Computed values

We ran anisotropic Eliashberg theory in r²SCAN on ZrNb2C3 (Immm) and found that its superconducting temperature by anisotropic Eliashberg theory in r2SCAN, with any correction for spin-orbit coupling is 9.6 K. When cubic Mg7Ge2Bi2 (Fd-3m) is calculated with DFT-HSE06, the theoretical band gap is 0.51 eV. When rhombohedral ClO3F (R3m) is calculated with r²SCAN+rVV10, the density is 2.17 g/cm³, the energy above competing phases is 103 meV/atom and the cohesive energy is 2.28 eV/atom. Experiment gives ClO3F (tetragonal) a density of 2.18 g/cm³ (at liquid air temperature, X-ray diffraction). We ran r²SCAN+rVV10 on tetragonal Li2Nb2Rh2TlIn (P-4m2) and found that its volume is 15.7 Å³ per atom. We ran DFT-r2SCAN on the (101) surface of Zn4BeS5 (I-4m2) and found that its surface energy is 0.66 J/m². When monoclinic NaLi2ErO3 (P21/c) is calculated with DFT-HSE06 (remark: 4f levels left out), the theoretical least direct gap is 6.31 eV. We ran DFT-r2SCAN on YSc2Al9 (P-3m1) and found that its resistivity at 300 K of a square wire 8 nm wide in r2SCAN, with any correction for spin-orbit coupling is 22.0 μΩ cm, its Drude lifetime of the electrons at 300 K in r2SCAN, with any correction for spin-orbit coupling is 20.3 fs, its phonon-limited resistivity at 77 K by Ziman's formula in r2SCAN, with any correction for spin-orbit coupling is 0.62 μΩ cm, its plasma energy in r2SCAN, with any correction for spin-orbit coupling is 5.71 eV, its rise of the phonon-limited resistivity with temperature at 300 K in r2SCAN, with any correction for spin-orbit coupling is 0.402 % per K and its ratio of the highest to the lowest resistivity by direction in r2SCAN, with any correction for spin-orbit coupling is 1.03. When RbBaSnNbO6 (P4/nmm) is calculated with DD-r²SCANH with spin-orbit coupling, the theoretical band gap is 5.53 eV. We ran DFT-r2SCAN on TiV3Mo2Si2 (C2) and found that its volume is 13.7 Å³ per atom. We ran strained cells' stresses (r²SCAN) on tetragonal Ag2InAlTe4 (I-4) (temperature: 600, bands: hse06, carriers: holes, doping: 19) and found that its longitudinal modulus, as AMSET was given it is 65 GPa. We ran DFT-r2SCAN on Nb3W2S10 (P-3m1) and found that its formation energy is -1.03 eV per atom. We ran DFT-r2SCAN on tetragonal MnCoZn2 (I4/mmm) and found that its volume is 12.8 Å³ per atom. We ran r²SCAN, with a whole hole on triclinic Ga3OCl5 (P-1) (element: O, hole: whole) and found that its first inflection of the O K edge with a whole hole is 533.3 eV, its first peak of the O K edge with a whole hole is 533.8 eV, its cross-section at the first peak of the O K edge with a whole hole is 1.542 Mb and its tallest peak of the O K edge with a whole hole is 536.8 eV. We ran r²SCAN+rVV10 on a (122) slab of orthorhombic NO2F (Aea2) and found that its surface energy is 0.05 J/m². When hexagonal Zr4Mo3Re3Tc2 (P-6m2) (spin-orbit: if heavy) is calculated with the Boltzmann equation for a metal (on r²SCAN's electron-phonon coupling, with PBEsol's spin-orbit correction), the phonon-limited resistivity at 300 K is 107.07 μΩ cm, the phonon-limited resistivity at 300 K along the best direction in r2SCAN, with any correction for spin-orbit coupling is 99.89 μΩ cm, the ratio of the highest to the lowest resistivity by direction in r2SCAN, with any correction for spin-orbit coupling is 1.11, the mean free path of electrons at 300 K is 1.7 nm, the Drude lifetime of the electrons at 300 K in r2SCAN, with any correction for spin-orbit coupling is 5.1 fs and the resistivity at 300 K of a square wire 8 nm wide in r2SCAN, with any correction for spin-orbit coupling is 115.4 μΩ cm. We ran DFT-r2SCAN on Al3AsS6 (P63) and found that its reflectance at 58.4 nm by TDDFT is 7.1 %, its reflectance at 30.4 nm by TDDFT is 0.18 %, its depth of absorption at 58.4 nm by TDDFT is 24.4 nm and its depth of absorption at 30.4 nm by TDDFT is 198.7 nm.